{"formula": "tetragonal SrCuAsF", "sg": "P4/nmm", "case": "shear strain of +3.38% between the [100] and [001] directions", "xc": "DFT (LDA)", "density of states N(E) averaged over approximately E_F ± 0.2 eV [states/eV per atom]": 0.380}
{"formula": "orthorhombic Ta-Mo compound Ta₃Mo", "sg": "Cmmm", "xc": "DFT-HSE06", "density of states N(E) averaged over approximately E_F ± 0.2 eV [states/eV per atom]": 0.815}
{"formula": "hexagonal niobium ruthenium silicide (NbRuSi)", "sg": "P6̄m2", "case": "(101̄0)-plane biaxial strain: +1%", "xc": "DFT-PBEsol", "density of states N(E) averaged over approximately E_F ± 0.2 eV [states/eV per atom]": 0.529, "mean Fermi velocity ⟨v_F⟩ [10⁵ m/s]": 5.305, "E(ε) − E(0) [meV/atom]": 3.464, "average of the two in-plane principal stresses (tension taken as positive) [GPa]": 3.737}
{"formula": "Hf₂AlC MAX phase", "sg": "P6₃/mmc", "xc": "OFR2", "density of states N(E) averaged over approximately E_F ± 0.2 eV [states/eV per atom]": 0.300}
{"formula": "orthorhombic Ta-Mo compound TaMo₂", "sg": "Cmcm", "xc": "DFT (LDA)", "density of states N(E) averaged over approximately E_F ± 0.2 eV [states/eV per atom]": 0.473}
{"formula": "hexagonal V-Cr-Ir-Mn compound VCrIr₃Mn₃", "sg": "P6̄m2", "xc": "DFT-PBEsol", "density of states N(E) averaged over approximately E_F ± 0.2 eV [states/eV per atom]": 1.295, "polycrystalline shear modulus in the Voigt-Reuss-Hill approximation [GPa]": 167.6, "modulus of elasticity (Hill average) [GPa]": 428.8, "elastic constant C11 [GPa]": 549.3, "elastic constant C12 [GPa]": 226.0, "elastic constant C13 [GPa]": 193.8}
{"formula": "tetragonal Rh-Cu compound Rh₂Cu", "sg": "I4/mmm", "case": "same cell size and shape as Au₂Cu", "xc": "TM", "density of states N(E) averaged over approximately E_F ± 0.2 eV [states/eV per atom]": 1.705, "mean Fermi velocity ⟨v_F⟩ [10⁵ m/s]": 2.576}
{"formula": "AlLa3Y2", "sg": "P4/mmm", "case": "on the lattice of MgLa3Y2", "xc": "DFT-PBEsol", "density of states N(E) averaged over approximately E_F ± 0.2 eV [states/eV per atom]": 1.410, "direction-averaged Drude plasma frequency [eV]": 3.275, "Drude ħω_p (ab-plane component) [eV]": 3.525, "intraband plasma energy for polarisation parallel to the c axis [eV]": 2.708, "(ρλ)_avg over directions [10⁻¹⁶ Ω m²]": 15.21, "ρ_0λ within the basal plane [10⁻¹⁶ Ω m²]": 13.21}